With harmonic transition-state theory on rev-vdW-DF2, we obtain for the reaction Ru(cymene)* + O* → Ru(cyclo[C(C(CH3)2)CHCHC(CH3)CHCH])* + OH* on Ru(0001) (cymene: p-cymene) (remark: this method missed its lab check on barriers; the barrier may be too low, as DFT didn't follow the whole path) a lg(kf/s⁻¹) at 200 °C, site-normalised, unit coverages of -0.6, a lg(kf/s⁻¹) at 300 °C, site-normalised, unit coverages of 1.8, a lg(kf/s⁻¹) at 400 °C, site-normalised, unit coverages of 3.5 and a log10 of the site-normalized backward rate constant in s⁻¹ at unit coverages, 300 °C of 3.2.